We ran PBEsol on r²SCAN+rVV10 geometries on a Pca2_1 Hf0.5Zr0.5O2 (001) slab in vacuum (6 cation layers) (polar axis c, Hf and Zr in alternate planes, 1×2 cell, with 2 × (OH⁻ added on the positive face and H⁺ added on the negative face), doped with 1 Ce for Hf per 53 Å² cell, dopants in the outermost cation layer at the polarization's positive face) (remark: not checked against measurements; sensitive to the arrangement of H) and found that its change in E_vac(positive polar face) − E_vac(negative polar face) due to doping is 0.05 eV.
We ran r²SCAN+rVV10 on a Pca2_1 Hf0.5Zr0.5O2 (111) slab in vacuum (6 cation layers) (polar axis c, Hf and Zr in alternate planes, 1×2 cell, with 2 × (OH⁻ added on the positive face and H⁺ added on the negative face), doped with 1 Si for Hf per 91 Å² cell, dopants in the outermost cation layer at the polarization's positive face) (remark: not checked against measurements; includes a lasting rearrangement of the host; sensitive to the arrangement of H) and found that its change in E_vac(positive polar face) − E_vac(negative polar face) due to doping is -0.08 eV.
When a slab model of the monoclinic Hf0.5Zr0.5O2 (-111) surface (P21/c, free-standing, 6 cation layers) (Hf and Zr in alternate planes, with 2 H2O taken up on each face, doped with 2 La for Hf and 1 O vacancy per 44 Å² cell, dopants in the second cation layer at the face with the higher vacuum level before doping) is calculated with r²SCAN on r²SCAN+rVV10 geometries (remark: not checked against measurements; sensitive to the arrangement of H), the Δ(ΔE_vac) on doping (higher minus lower vacuum-level face of the undoped film) is -0.08 eV.
When a slab model of the monoclinic Hf0.5Zr0.5O2 (001) surface (P21/c, free-standing, 6 cation layers) (Hf and Zr in alternate planes, 2×1 cell, bare, doped with 1 Y for Hf and 1 interstitial H per 53 Å² cell, dopants in the middle layers) is calculated with LDA on r²SCAN+rVV10 geometries (remark: not checked against measurements; its sign can depend on which middle layer the dopants took), the Δ(ΔE_vac) on doping (higher minus lower vacuum-level face of the undoped film) is -0.26 eV.
We ran r²SCAN on r²SCAN+rVV10 geometries on a Pca2_1 HfO2 (010) slab in vacuum (6 cation layers) (polar axis c, 2×1 cell, bare, doped with 2 N for O and 1 O vacancy per 53 Å² cell, dopants in the middle layers) (remark: not checked against measurements; the doped film is only metastable; includes a rearrangement of a face; its sign can depend on which middle layer the dopants took) and found that its Δ(ΔE_vac) on doping (higher minus lower vacuum-level face of the undoped film) is -0.02 eV.
We ran r²SCAN on r²SCAN+rVV10 geometries on a Pca2_1 ZrO2 (001) slab in vacuum (6 cation layers) (P along c, 1×2 supercell, 2 × (OH⁻ on the P+ face, H⁺ on the P− face), 1 La_Zr and 1 H_i per 53 Å² cell, dopants in the surface cation layer of the P− face) (remark: not checked against measurements; sensitive to the arrangement of H) and found that its change in E_vac(positive polar face) − E_vac(negative polar face) due to doping is 0.38 eV.
When a Pca2_1 HfO2 (111) slab in vacuum (6 cation layers) (polarization along c, 1×2 surface cell, positive and negative polar surfaces bearing 2 OH⁻ and 2 H⁺ respectively, La-doped (2 on Hf sites, with 1 O vacancy, per 90 Å² cell), dopants in the surface cation layer on the positive side) is calculated with LDA on r²SCAN+rVV10 geometries (remark: not checked against measurements; sensitive to the arrangement of H), the change in E_vac(positive polar face) − E_vac(negative polar face) due to doping is -0.26 eV.
We ran r²SCAN+rVV10 on a Pca2_1 HfO2 (111) slab in vacuum (6 cation layers) (polar axis c, with 1 × (OH⁻ added on the positive face and H⁺ added on the negative face), doped with 1 Si for Hf per 45 Å² cell, dopants in the outermost cation layer at the polarization's negative face) (remark: not checked against measurements; includes a lasting rearrangement of the host; sensitive to the arrangement of H) and found that its change in E_vac(positive polar face) − E_vac(negative polar face) due to doping is -0.89 eV.
We ran r²SCAN+rVV10 on a slab model of the monoclinic Hf0.5Zr0.5O2 (001) surface (P21/c, free-standing, 6 cation layers) (2×1 cell with Hf and Zr in alternating planes, unpassivated surfaces, 1 Mg replacing Hf and 1 O vacancy per 53-Å² cell, dopants centrally placed) (remark: not checked against measurements; its sign can depend on which middle layer the dopants took) and found that its Δ(ΔE_vac) on doping (higher minus lower vacuum-level face of the undoped film) is 0.29 eV.
We ran r²SCAN+rVV10 on a vacuum-separated ZrO2 (101) slab containing 6 cation planes and constructed from the tetragonal structure (space group P42/nmc) (indexed on a 3.6 × 3.6 × 5.2 Å cell, with 2 H2O taken up on each face, doped with 1 Ti for Zr per 45 Å² cell, dopants in the second cation layer) (remark: not checked against measurements; sensitive to the arrangement of H) and found that its dopant-induced shift in the vacuum-level step ΔE_vac (dopant side minus far side) is 0.17 eV.